DFT-HSE06 gives LaNb3O9 (space group P21/m) a calculated E_g of 4.03 eV. Experimentally, LaNb3O9 (perovskite) has a band gap of 3.22 eV.
DFT-HSE06 gives PtVSe5 (space group Cmcm) a calculated E_g of 0.00 eV.
DFT-r2SCAN predicts that Ti2V3B6 (space group Cmmm) has a calculated E_g of 0.00 eV.
DFT-HSE06 predicts that Rb2KYBr6 (space group P21/c) has a calculated E_g of 5.84 eV.
DFT-HSE06 gives UTe2Cl (space group Cmcm) a calculated E_g of 0.08 eV.
DFT-HSE06 gives K6O3Cl (space group P21/m) a calculated E_g of 0.11 eV.
DFT-HSE06 predicts that CaZn3O4 (space group Amm2) has a calculated E_g of 2.84 eV.
DFT-HSE06 gives Rb2HfGe3O9 (space group P63/m) a calculated E_g of 5.53 eV.
DFT-HSE06 gives C19H10O3 (space group P-1) a calculated E_g of 2.55 eV.
DFT-r2SCAN predicts that Mg2InSn2 (space group Cmmm) has a calculated E_g of 0.00 eV.
r2SCAN+rVV10 predicts that C10H24Br3HgN (space group P-1) has a calculated E_g of 3.19 eV.
DFT-HSE06 gives ReF7 (space group P-1) a calculated E_g of 4.36 eV.
DFT-HSE06 gives CeTbAgS4 (space group Imma) (remark: 4f levels left out) a calculated E_g of 1.97 eV.
DFT-HSE06 gives K2NaHgF6 (space group P21/c) a calculated E_g of 1.39 eV.
DFT-HSE06 predicts that SrIrInSn (space group R3m) has a calculated E_g of 0.00 eV.
DFT-HSE06 predicts that C12H12O3S (space group P-1) has a calculated E_g of 4.09 eV.
DFT-r2SCAN gives Na2Cu(SO4)2·6H2O (space group P21/c) a calculated E_g of 1.65 eV.
DFT-HSE06 predicts that RbTl2CrBr6 (space group R-3) has a calculated E_g of 2.67 eV.
r2SCAN+rVV10 predicts that Tl2InSnBr5 (space group Cmc21) has a calculated E_g of 2.07 eV.
r2SCAN+rVV10 predicts that CsCd2InCl6 (space group Cmcm) has a calculated E_g of 2.66 eV.
DFT-r2SCAN predicts that Zr2Ga2Al (space group P4/mbm) has a calculated E_g of 0.00 eV.
DFT-HSE06 predicts that Li2NpSn3Se6 (space group C2/m) has a calculated E_g of 1.04 eV.
DFT-HSE06 predicts that Fr3Ag3Bi2 (space group R-3m) has a calculated E_g of 1.39 eV.
DFT-r2SCAN predicts that Cs2ScF5 (space group P4/mmm) has a calculated E_g of 7.22 eV.